Calculated properties

| Formula | Space group | Functional | Result |
|---|---|---|---|
| Li2PbMoCl8 | P-1 | r2SCAN+U+rVV10 | E(VB) − E(VB−1) in the spin channel of the valence-band maximum 0.09 eV |
| RbPdRu2O8 | C2/m | r²SCAN | E(VB) − E(VB−1) in the spin channel of the valence-band maximum 0.12 eV |
| SrTiH5 | Pnma | r²SCAN | E(VB) − E(VB−1) in the spin channel of the valence-band maximum 0.00 eV |
| SnNbI6 | C2/m | r2SCAN+rVV10 | E(VB) − E(VB−1) in the spin channel of the valence-band maximum 0.00 eV |
| Tl2NbBr4Cl2 | C2/m | r2SCAN+rVV10 | E(VB) − E(VB−1) in the spin channel of the valence-band maximum 1.62 eV |
| Fe9Al15O32 | C2 | r2SCAN+U | E(VB) − E(VB−1) in the spin channel of the valence-band maximum 0.00 eV |
| Cu2MnSnSeS3 | Cm | r²SCAN | E(VB) − E(VB−1) in the spin channel of the valence-band maximum 0.01 eV |
| Zn4MnSe5 | Cm | r²SCAN | E(VB) − E(VB−1) in the spin channel of the valence-band maximum 0.01 eV |
| RbLiMnBr4 | P2_1/m | r2SCAN+U+rVV10 | E(VB) − E(VB−1) in the spin channel of the valence-band maximum 0.32 eV |
| Na2Mn2TiSe6 | C2/m | r²SCAN | E(VB) − E(VB−1) in the spin channel of the valence-band maximum 0.00 eV |
| Li2PbPaBr8 | P-1 | r2SCAN+rVV10 | E(VB) − E(VB−1) in the spin channel of the valence-band maximum 1.65 eV; energy distance to the opposite-spin VBM 1.63 eV |
| MnHfCl6 | R-3 | r2SCAN+U+rVV10 | E(VB) − E(VB−1) in the spin channel of the valence-band maximum 0.01 eV |